Simulation summary

Compound & Symmetry & Method & Calculated Eg (direct) [eV] & ρ_calc [g cm⁻³] \\
\hline
Mn2SeS & Pmc21 & HSE & 3.58 & 3.83 \\